DFT results

Crystal & System & Theory & Remark & log10 of the forward rate constant in site⁻¹ s⁻¹ at 200 °C and unit coverages & log10 of the forward rate constant in site⁻¹ s⁻¹ at 300 °C and unit coverages & log10 of the forward rate constant in site⁻¹ s⁻¹ at 400 °C and unit coverages \\
\hline
the reaction MoCl4* + H* → MoCl3* + HCl* on Mo(110) precovered with 10.7 H per nm² & 1.12 nm² cell & harmonic transition-state theory on optB88-vdW//rev-vdW-DF2 & the same calculation in rev-vdW-DF2 missed its lab check on clean surfaces' barriers; it may split as it lands; the barrier may be too high, as the path starts above the reactants' lowest state; only an estimate, as no saddle converged; may be too fast, as any rise to the separated fragments isn't counted & -13.8 & -8.9 & -5.5 \\